Calculated properties

Bi$_{2}$Se$_{3}$ (bismuth(III) selenide), 2D form, +3% in-plane biaxial strain by PET-MAD-S 1.6 (machine-learned potential) (remark: without LO-TO splitting) → highest phonon wavenumber at q = 0 (without LO–TO splitting) 171 cm-1
tantalum niobium boride (TaNbB$_{2}$) (Amm2), +1% strain applied along the [100] axis by DFT-PBEsol → lattice constant a 3.180 angstrom, length of lattice vector b 3.259 angstrom, cell length c 8.653 angstrom, calculated density 10.94 g/cc, mean distance to the closest neighbouring atom 2.146 angstrom, shortest Ta nearest-neighbour distance 2.394 angstrom
strontium nickel copper phosphide (Sr$_{2}$Ni$_{4}$Cu$_{2}$P$_{5}$) (I4/mmm) by DFT-PBE → highest spin moment of any atom 0.000 Bohr magnetons
Mo4S3Te5 (Pm) by r2SCAN+rVV10 → N(E) within ~0.4 eV of E$_{F}$ 0.338 states/eV per atom
calcium vanadium sulfide (Ca$_{3}$VS$_{4}$) (Pm-3m) by DFT-PBEsol → m$_{e}$* 1.07 m_e
gallium aluminum arsenide (Ga$_{5}$AlAs$_{6}$) (Cm) by CHGNet 0.3.0 (machine-learned potential) → volume per atom 23.8 Å^3/atom
Li$_{2}$HOCl (Pnma) by DFT-PBE → calculated direct band gap 5.303 eV
1T-SnSSe, +1% equibiaxial strain in (0001) by PBE+D3(BJ) → m$_{e}$* 0.31 m_e
YAlN2 (P4/mmm) by DFT-PBE → hole effective mass m$_{h}$* harmonically averaged over directions 0.226 m_e
Zn$_{2}$AsH (P4/mmm) by HSE06+SOC → calculated band gap 0.00 eV
GeSi$_{2}$O$_{6}$ (C2) by AM05 → calculated band gap 4.75 eV
SnMgO2 (P4/nmm) by HSE06@PBE → calculated direct band gap 2.782 eV
cubic PTO (Pm-3m), relaxed from Pmmm by HSEsol → calculated band gap 2.64 eV
NiPt$_{3}$GeSi$_{3}$ (Pm) by DFT-PBE → volume per atom 15.0 Å^3/atom
lithium zinc gallium antimonide (Li$_{2}$Zn$_{2}$GaSb) (Pm) by DFT-PBE → lattice constant a 7.720 angstrom, length of lattice vector b 4.413 angstrom, cell length c 9.837 angstrom, calculated density 4.996 g/cc, mean distance to the closest neighbouring atom 2.647 angstrom, ∠(a, c) of the conventional cell 90.84 deg
indium gallium aluminum nitride (InGa$_{3}$Al$_{2}$N$_{6}$) (R3), -1.5% equibiaxial strain in (0001) by DFT-PBEsol → calculated band gap 2.12 eV
hafnium zirconium tin oxide (Hf$_{2}$ZrSnO$_{8}$) (Pmm2) by MACE-MPA-0 (machine-learned potential) → minimum optical phonon frequency ω$_{min}$ at the Γ point (imaginary modes negative) -84.24 cm-1
titanium zirconium oxide (TiZrO$_{4}$) (R-3m), under 6 GPa pressure by SevenNet-0 (machine-learned potential) → volume per atom 10.1 Å^3/atom
Zn$_{5}$MgS$_{3}$Se$_{3}$ (P3m1) by HSE06@PBE → calculated band gap 2.44 eV
Ir$_{2}$NiCuAl$_{4}$ intermetallic (Cmmm), -1.2% strain applied along the [010] axis by DFT-PBEsol → longest Al–neighbour distance in the first coordination sphere 3.061 angstrom, ⟨ε$_{⊥}$⟩ 0.443 %
Al4SeS3 (P3m1) by HSE06@PBE → calculated direct band gap 3.111 eV
hexagonal NiMg$_{2}$, +1.2% equibiaxial strain in (10-10) by PET-OMAD-S (machine-learned potential) → ΔE vs. the undeformed cell 1.845 meV/atom, ⟨σ$_{∥}$⟩ (tension positive) 1.465 GPa
vanadium niobium nitride (VNbN$_{2}$) (P3m1), under 1.5 GPa pressure by DFT-r2SCAN → volume per atom 11.9 Å^3/atom
calcium palladium arsenide (CaPd$_{2}$As$_{2}$) (I4/mmm) by DFT-r2SCAN (remark: doubtful: it includes the strain energy of another functional's geometry) → formation energy -0.79 eV/atom
InGaAl2N4 (P3m1, trigonal), +2% biaxial strain parallel to (11-20), zero out-of-plane strain by DFT-PBEsol → hole effective mass m$_{h}$* harmonically averaged over directions 0.675 m_e, ΔE vs. the undeformed cell 11.77 meV/atom, ⟨σ$_{∥}$⟩ (tension positive) 7.972 GPa
PtNiGeSi (Pm), at 15 GPa by PET-OMat-S (machine-learned potential) → volume per atom 13.4 Å^3/atom
SnSe (tin monoselenide), 2D form by DFT-HSE06 → calculated band gap 1.16 eV
Zr$_{2}$Hf$_{3}$CN$_{4}$ (R3m), +1% equibiaxial strain in (10-10) by DFT-PBE → calculated band gap 0.00 eV
lithium copper indium selenide (LiCuIn$_{2}$Se$_{4}$) (I-4), (001) in-plane biaxial strain of -1.5%, no out-of-plane cell relaxation by PET-OMat-S (machine-learned potential) → ΔE vs. the undeformed cell 3.284 meV/atom, ⟨σ$_{∥}$⟩ (tension positive) -1.394 GPa
Al$_{6}$P$_{5}$As (P-4m2) by DFT-PBEsol → m$_{e}$* 0.31 m_e
GeSb$_{2}$Se$_{4}$ (R-3m) by rev-vdW-DF2 → formation energy -0.06 eV/atom
InBiO$_{2}$Te (I4mm) by DFT-r2SCAN → volume per atom 19.2 Å^3/atom